Calculated properties

Q: What does HSE06 give for YCoGe2 (Cmcm)?
A: The N(E) within ~0.2 eV of EF is 0.331 states/eV per atom.

Q: What does r²SCAN give for hexagonal Ni₃N(112̄0) (P6₃22) (4.5 Å thick)?
A: The N(E) within ~0.2 eV of EF is 0.975 states/eV per atom.

Q: What does HISS give for orthorhombic FeCo₅(010) (Cmmm) (21.0 Å thick)?
A: The N(E) within ~0.2 eV of EF is 0.229 states/eV per atom, the spin polarization P close to the Fermi level is -15.60 % and the maximum local spin moment is 3.486 μB.

Q: What does GGA-PBEsol give for a (110) slab of CuGeP₂ (ca. 8 Å thick, in the ordered crystal's own setting, outermost P sites occupied by As)?
A: The N(E) within ~0.2 eV of EF is 0.323 states/eV per atom.

Task: estimate the LDA result for the (001) surface of SrPd2Sb (Pnma) (9.5 Å film).
Answer: N(E) within ~0.2 eV of EF 0.460 states/eV per atom

Q: What does HSE06 give for orthorhombic La₃B₂N₄ (Immm)?
A: The N(E) within ~0.2 eV of EF is 0.096 states/eV per atom.

Q: What does GGA-PBEsol give for cubic Ti₄MnSe₈(001) (F4̄3m) (10.4 Å thick)?
A: The N(E) within ~0.2 eV of EF is 0.483 states/eV per atom, the spin polarization P close to the Fermi level is -3.04 % and the maximum local spin moment is 3.984 μB.

Q: What does r²SCAN give for orthorhombic Ir₂NiCu₂Al₅ (Amm2)?
A: The N(E) within ~0.2 eV of EF is 0.269 states/eV per atom.

Q: What does r²SCAN give for the (001) surface of LaPtAl (Pnma) (11.7 Å film)?
A: The N(E) within ~0.2 eV of EF is 0.708 states/eV per atom.

Q: What does HSE06 give for the (010) surface of BaCu2Al (Pmmn) (13.9 Å film) (remark: doubtful)?
A: The N(E) within ~0.2 eV of EF is 0.455 states/eV per atom.

Q: What does TASK give for orthorhombic Ba₂IrPdIn₄(110) (Amm2) (9.8 Å thick)?
A: The N(E) within ~0.2 eV of EF is 0.487 states/eV per atom.

Task: estimate the r²SCAN result for orthorhombic Ca₃In₃Sn₂(001) (Cmcm) (16.3 Å thick).
Answer: N(E) within ~0.2 eV of EF 0.451 states/eV per atom

Task: estimate the WC result for a (101) slab of Y₄ZnAl (film thickness ~10 Å).
Answer: N(E) within ~0.2 eV of EF 1.269 states/eV per atom

Task: estimate the r²SCAN+D4 result for orthorhombic LaTe₂S (Cmcm).
Answer: N(E) within ~0.2 eV of EF 0.156 states/eV per atom

Q: What does GGA-PBEsol give for a (100) slab of V₅Mo₂ (slab thickness ca. 9 Å, Miller indices {332} in the underlying cubic lattice, Ta substitution at the outermost V positions)?
A: The N(E) within ~0.2 eV of EF is 0.941 states/eV per atom.

Task: estimate the OFR2 result for CaRhBi2 (P4/nmm).
Answer: N(E) within ~0.2 eV of EF 0.704 states/eV per atom

Q: What does vdW-DF-cx give for trigonal Mn₂Ga₂Si(0001) (P3̄m1) (10.0 Å thick)?
A: The N(E) within ~0.2 eV of EF is 0.598 states/eV per atom, the spin polarization P close to the Fermi level is -29.20 % and the maximum local spin moment is 3.084 μB.

Task: estimate the r²SCAN result for trigonal BaSbAs(112̄0) (P3m1) (7.2 Å thick).
Answer: N(E) within ~0.2 eV of EF 0.427 states/eV per atom

Task: estimate the HSE06 result for a (010) film of Y2ScRh3 (about 14 Å thick ({110} on the underlying cubic axes), with Pt for the outermost Rh) (remark: doubtful).
Answer: N(E) within ~0.2 eV of EF 0.374 states/eV per atom

Task: estimate the r²SCAN+SOC result for tetragonal LaSc₂Al₃(110) (P4/mmm) (12.2 Å thick).
Answer: N(E) within ~0.2 eV of EF 0.529 states/eV per atom

Task: estimate the GGA-PBEsol result for monoclinic RuO₂(110) (C2/m) (9.0 Å thick).
Answer: N(E) within ~0.2 eV of EF 0.514 states/eV per atom

Q: What does vdW-DF-cx give for monoclinic ScPd₆Ga₂ (C2/m)?
A: The N(E) within ~0.2 eV of EF is 0.408 states/eV per atom.

Task: estimate the HSEsol result for a (110) slab of MoPtPd (ca. 11 Å thick, in the ordered crystal's own setting, outermost Pd sites occupied by Au).
Answer: N(E) within ~0.2 eV of EF 0.466 states/eV per atom

Task: estimate the r²SCAN+SOC result for tetragonal CsF₂(001) (I4/mmm) (17.8 Å thick).
Answer: N(E) within ~0.2 eV of EF 0.478 states/eV per atom